rev-vdW-DF2 run on reaction Co(CH3N(CH2)CH2CH2N(CH3)CH3)* → Co* + CH3N(CH2)CH2CH2N(CH3)CH3* on Al/Co-terminated CoAl(110) precovered with 4.4 AlCl per nm², simulation cell of 0.91 nm² in the surface plane (remark: this method puts whole depositions too far uphill) finished: ΔrE for separately adsorbed species = 0.26 eV
r²SCAN on r²SCAN+rVV10 geometries run on amorphous Y2O3 network, reaction Y-O + HCl → Y-Cl + H-O of one molecule with one Y-O bond, one typical site: 2.22 Å bond, attacked Y with 6 O neighbors, leaving O with 4 Y neighbors, angles to the bond 104°, 106° and 135° (remark: the same calculation in r2SCAN+rVV10 missed its lab check on reaction energies; a learned potential made the glass; other bonds change too; the search is unsure in glasses with a metal; the molecule falls apart with no barrier; the attacked bond doesn't fully break; counted from a lower form of the glass) finished: ΔE_rxn (vs. free molecule + empty glass, negative = favourable) = -0.18 eV
RPBE//r²SCAN+rVV10 run on H-covered Al0.5Ga0.5N(0001) surface, reaction H* + H* → H2(g) (recombinative desorption) at two neighbouring top atoms (Ga-H and Ga-H), top layer 75% H-covered, surface cell of 1.02 nm² (remark: not checked against measurements; one random arrangement of the alloy) finished: reaction energy to the separated products = 1.94 eV, reaction energy to the adsorbed products, before desorption = 1.87 eV, energy change on desorption of the product molecule (adsorbed → gas) = 0.07 eV
RPBE//r²SCAN+rVV10 run on Si(110) with a single hydrogen atom chemisorbed on each first-layer silicon atom, etch step Cl2(g) → Cl (held as an anion, near the surface but with no covalent bond to it) + Cl (on the site's neighbour Si), with the surface's Si-Si parted, and Si-H formed (the first reaction of Cl2 near the Si-Si chain bond of (*Si)(*SiH)2SiH), periodic slab with a lateral area of 1.25 nm² (remark: not checked against measurements; the path was followed in a higher electronic state) finished: reaction energy from separated reactants to product = 0.40 eV
r²SCAN+rVV10//rev-vdW-DF2 run on Al(C2H5)2Cl* → Al(C2H5)2* + Cl* on the Al-terminated Ni2Al3(10-11) surface (remark: this method puts whole depositions too far uphill) finished: ΔrE for separately adsorbed species = -0.31 eV
rev-vdW-DF2 run on adsorbed Si2H6 → adsorbed SiH3SiH2 + adsorbed H on Co/Si-terminated CoSi(100) bearing 1.3 iPr-amd ligands per nm², 1.56 nm² cell, iPr-amd: N,N'-diisopropylacetamidinate (remark: not checked against measurements; it may split as it lands) finished: ΔrE for separately adsorbed species = -0.66 eV
rev-vdW-DF2//r²SCAN+rVV10 run on Ge(100)-(2×1), with one F on each dimer atom, etch step (*Ge)2GeF2 + Cl(g) → (*Ge)GeClF2 + *Ge• (Cl• breaking the Ge-Ge back bond; once the site has reacted with 1 F2), 1.28 nm² cell (remark: not checked against measurements; its electronic state is in doubt; without the halogen atom's spin-orbit coupling) finished: reaction energy from the separated reactants to the product = -1.95 eV
PBE0-D3(BJ) on r²SCAN+rVV10 geometries run on amorphous WO3 network, reaction W-O + H2S → W-SH + H-O of one molecule with one W-O bond, for one representative 1.93 Å W–O bond, attacked W coordinated by 6 O, leaving O by 2 W, W–O–W angle 109° (remark: the same calculation in r2SCAN+rVV10 missed its lab check on reaction energies; a learned potential made the glass; its cells are open ones, with large voids; the search is unsure in glasses with a metal; the attacked bond doesn't fully break) finished: ΔE_rxn (vs. free molecule + empty glass, negative = favourable) = 0.10 eV